A ruthenium-for-titanium substitution (Ru$_{Ti}$) in pseudobrookite-type Al$_2$TiO$_5$ (25% Ru substitution) was studied in r2SCAN (remark: doubtful: two programs disagree under PBEsol), where its largest spin moment on one atom equals 1.237 μB.
Within r²SCAN+D3(BJ)-ATM, Mg2GaPN4 (Pmn21) is found to have a volume of 10.9 Å³ per atom.
Within mTASK, hexagonal Mg$_3$Y$_3$IrZn$_2$ (P-62m) is found to have a density of states within about 0.2 eV of the Fermi level of 0.872 states/eV per atom.
A neutral missing chromium atom (v$_{Cr}$) in trigonal Ag$_2$CrO$_2$ (P-3m1) (35 atoms per supercell) was studied in PBEsol, where its density of states within about 0.4 eV of the Fermi level equals 0.358 states/eV per atom, its spin polarisation near the Fermi level equals 83.58 %, its net spin moment of the cell equals 12.84 μB and its largest spin moment on one atom equals 1.869 μB.
Mn substituting for Ta in TaMoN (P4/nmm) (1 in 8) was studied in r2SCAN, where its lattice constant a equals 3.083 Å, its lattice constant c equals 7.774 Å, its mean distance from the doped site to its 5 nearest neighbours equals 2.300 Å and its change in volume per atom equals -0.124 %.
Within HSE06+D3(BJ), trigonal Nb$_3$Mo$_9$S$_6$As$_2$Se$_{16}$ (P321) (mid pair) (remark: doubtful: it includes the strain energy of another functional's geometry) is found to have an interaction energy of the pair (negative for attraction) of 0.102 eV.
monoclinic CaZrGe$_2$O$_7$ (C2) was studied in MACE-MPA-0 (machine-learned potential), where its highest zone-centre vibration of the computed cell equals 814.4 cm⁻¹.
Within SevenNet-l3i5 (machine-learned potential), BaZrN2 (I-42d) (remark: doubtful: it relaxed to a cell whose proportions differ from the given one's by over 8%) is found to have an elastic constant C44 of 37.30 GPa and a Poisson's ratio (Hill average) of 0.373.
Within r²SCAN+D3(BJ), orthorhombic SrMg$_2$Ti$_2$O$_7$ (Imm2) is found to have a calculated widest gap near the Fermi level of 2.618 eV and a calculated gap between filled and empty levels of 2.618 eV.
A zirconium-for-scandium substitution (Zr$_{Sc}$) (next to 6 Cl) in rhombohedral Sc$_7$NiCl$_{12}$ (R-3) (1 in every 14 substituted) was studied in PBEsol, where its net spin moment of the cell equals 2.995 μB and its largest spin moment on one atom equals 0.993 μB.
Within r2SCAN, a (110) slab of tetragonal ScFeAl$_2$ (P4/mmm) (thickness t = 6.2 Å) is found to have a mean distance to the nearest neighbour of 2.593 Å, a distance between the film's outermost nuclei of 4.883 Å and a shortest distance between two atoms of 2.405 Å.
Within HSE06, orthorhombic TaNb$_2$Si$_6$ (C222) is found to have a volume of 14.4 Å³ per atom.